| Formula | Symmetry | observed | Theory | Remark | Result |
|---|---|---|---|---|---|
| sinoite (Si2N2O) | - | shear modulus 92 GPa (ceramic, hot-pressed), Young's modulus 220 GPa (ceramic, hot-pressed), Poisson's ratio 0.2 (ceramic, hot-pressed) | DFT (r2SCAN) | - | polycrystalline shear modulus in the Voigt-Reuss-Hill approximation 101.9 GPa; polycrystalline Young's modulus (Hill) 244.5 GPa; Hill-averaged Poisson ratio 0.200; longitudinal sound velocity vl (polycrystalline) 9.842 km/s; aggregate shear-wave velocity VS 6.028 km/s |
| monoclinic Na2LiAs3S6 | P2/m, No. 10 | - | PET-MAD-S 1.6 (machine-learned potential) | without LO-TO splitting | maximum zone-center phonon frequency (no LO-TO splitting) 444 cm⁻¹ |